DFT results

* PtZrGe (F-43m, No. 216): r2SCAN rms displacement along one axis at 298 K (Zr) 0.062 Å, rms displacement along one axis at 298 K (Pt) 0.065 Å, rms displacement along one axis at 298 K (Ge) 0.070 Å
* MoSrF5 (C2/c, No. 15): r²SCAN+U rms displacement along one axis at 298 K (Sr) 0.094 Å, rms displacement along one axis at 298 K (Mo) 0.085 Å, rms displacement along one axis at 298 K (F) 0.163 Å
* AlGaZnS4 (I-4, No. 82): r2SCAN rms displacement along one axis at 298 K (Zn) 0.103 Å, rms displacement along one axis at 298 K (Ga) 0.093 Å, rms displacement along one axis at 298 K (Al) 0.089 Å, rms displacement along one axis at 298 K (S) 0.093 Å
* TiInBa2S5 (Cmc2_1, No. 36): r²SCAN+rVV10 rms displacement along one axis at 298 K (Ba) 0.100 Å, rms displacement along one axis at 298 K (In) 0.105 Å, rms displacement along one axis at 298 K (Ti) 0.096 Å, rms displacement along one axis at 298 K (S) 0.104 Å
* L12 Fe3Ge: r2SCAN rms displacement along one axis at 298 K (Fe) 0.070 Å, rms displacement along one axis at 298 K (Ge) 0.068 Å
* CdAg2SiTe4 (I-42m, No. 121): r²SCAN+rVV10 rms displacement along one axis at 298 K (Ag) 0.192 Å, rms displacement along one axis at 298 K (Cd) 0.161 Å, rms displacement along one axis at 298 K (Si) 0.115 Å, rms displacement along one axis at 298 K (Te) 0.139 Å
* MoGaF6 (R-3, No. 148): r²SCAN+U rms displacement along one axis at 298 K (Ga) 0.075 Å, rms displacement along one axis at 298 K (Mo) 0.072 Å, rms displacement along one axis at 298 K (F) 0.105 Å
* Pt5TlSi (P4/mmm): r2SCAN rms displacement along one axis at 298 K (Pt) 0.081 Å, rms displacement along one axis at 298 K (Tl) 0.086 Å, rms displacement along one axis at 298 K (Si) 0.075 Å
* Ni2Ti2GeSb (I-42d, No. 122): r2SCAN rms displacement along one axis at 298 K (Ti) 0.070 Å, rms displacement along one axis at 298 K (Ni) 0.071 Å, rms displacement along one axis at 298 K (Ge) 0.069 Å, rms displacement along one axis at 298 K (Sb) 0.064 Å
* Cu3ScO6 (Cmmm): r2SCAN rms displacement along one axis at 298 K (Cu) 0.060 Å, rms displacement along one axis at 298 K (Sc) 0.097 Å, rms displacement along one axis at 298 K (O) 0.072 Å
* lanthanum(III) tungstate (C2/c, No. 15): r2SCAN rms displacement along one axis at 298 K (La) 0.080 Å, rms displacement along one axis at 298 K (W) 0.084 Å, rms displacement along one axis at 298 K (O) 0.111 Å
* Heusler SnNi2Sc (Fm-3m, No. 225): r2SCAN rms displacement along one axis at 298 K (Sc) 0.075 Å, rms displacement along one axis at 298 K (Ni) 0.106 Å, rms displacement along one axis at 298 K (Sn) 0.075 Å
* BaSr3Bi2O (I4mm): r²SCAN+rVV10 rms displacement along one axis at 298 K (Ba) 0.112 Å, rms displacement along one axis at 298 K (Sr) 0.104 Å, rms displacement along one axis at 298 K (Bi) 0.101 Å, rms displacement along one axis at 298 K (O) 0.107 Å
* SrSbF7 (P-1, No. 2): r2SCAN rms displacement along one axis at 298 K (Sr) 0.109 Å, rms displacement along one axis at 298 K (Sb) 0.107 Å, rms displacement along one axis at 298 K (F) 0.151 Å
* chalcopyrite magnesium germanium diarsenide: r2SCAN rms displacement along one axis at 298 K (Mg) 0.118 Å, rms displacement along one axis at 298 K (Ge) 0.095 Å, rms displacement along one axis at 298 K (As) 0.100 Å
* Cu2BaO2 (I4_1/amd, No. 141): r2SCAN rms displacement along one axis at 298 K (Ba) 0.105 Å, rms displacement along one axis at 298 K (Cu) 0.124 Å, rms displacement along one axis at 298 K (O) 0.121 Å
* Ruddlesden-Popper Al2Sm2SrO7: r2SCAN rms displacement along one axis at 298 K (Sr) 0.070 Å, rms displacement along one axis at 298 K (Sm) 0.061 Å, rms displacement along one axis at 298 K (Al) 0.059 Å, rms displacement along one axis at 298 K (O) 0.076 Å
* NbAg3Se2S2 (Cmm2, No. 35): r²SCAN+rVV10 rms displacement along one axis at 298 K (Ag) 0.183 Å, rms displacement along one axis at 298 K (Nb) 0.108 Å, rms displacement along one axis at 298 K (Se) 0.147 Å, rms displacement along one axis at 298 K (S) 0.143 Å
* caesium tetrachlorocuprate (Pnma, No. 62): r²SCAN+rVV10 rms displacement along one axis at 298 K (Cs) 0.185 Å, rms displacement along one axis at 298 K (Cu) 0.155 Å, rms displacement along one axis at 298 K (Cl) 0.196 Å
* In(TeO3)Cl (P21/c): r²SCAN+rVV10 rms displacement along one axis at 298 K (In) 0.089 Å, rms displacement along one axis at 298 K (Te) 0.082 Å, rms displacement along one axis at 298 K (Cl) 0.118 Å, rms displacement along one axis at 298 K (O) 0.102 Å
* zinc blende silver monoiodide: r²SCAN+rVV10 rms displacement along one axis at 298 K (Ag) 0.292 Å, rms displacement along one axis at 298 K (I) 0.240 Å
* Zn4CdSe4S (Imm2, No. 44): r2SCAN rms displacement along one axis at 298 K (Cd) 0.123 Å, rms displacement along one axis at 298 K (Zn) 0.114 Å, rms displacement along one axis at 298 K (Se) 0.099 Å, rms displacement along one axis at 298 K (S) 0.104 Å
* thallium bismuth ditelluride (R-3m, No. 166): r²SCAN+rVV10 rms displacement along one axis at 298 K (Tl) 0.152 Å, rms displacement along one axis at 298 K (Bi) 0.120 Å, rms displacement along one axis at 298 K (Te) 0.106 Å
* post-perovskite calcium ruthenium trioxide: r2SCAN rms displacement along one axis at 298 K (Ca) 0.073 Å, rms displacement along one axis at 298 K (Ru) 0.052 Å, rms displacement along one axis at 298 K (O) 0.071 Å